Calculated properties

## a-InGaZnO₄ at a low density of 4.75 g/cm³, O atom (bonded to 2 In and 1 Ga; 3.67 Å from the defect) at interstitial H (charge -1; as a hydroxyl; nearest metals In at 2.6 Å, Zn at 2.7 Å, In at 2.7 Å, Ga at 3.0 Å and Ga at 3.1 Å)
DFT (r2SCAN) results
remark: not checked against measurements; a learned potential made the glass; metals trap two of the electrons, and in HSE06 such forms are almost never as stable as charge +1; without the cell's charged background, about 0.2 eV higher per unit of positive charge; with the core hole its sign may differ
initial-state O 1s binding-energy shift (relative to its element's mean in the defect-free film): -0.07 eV
initial-state O 1s binding-energy shift (relative to the same atom without the defect): 0.10 eV